DFT results

Cu3Au4Ga in No. 65 | r²SCAN | mean imaginary dielectric constant ε₂ due to interband transitions at wavelengths of 800 to 2500 nm 44
Pr2MgGe2 in No. 127 | r²SCAN | mean imaginary dielectric constant ε₂ due to interband transitions at wavelengths of 800 to 2500 nm 16
Ca4AgAuN in Cmcm | r²SCAN | mean imaginary dielectric constant ε₂ due to interband transitions at wavelengths of 800 to 2500 nm 20
Pd3Zn in No. 139 | r²SCAN | mean imaginary dielectric constant ε₂ due to interband transitions at wavelengths of 800 to 2500 nm 50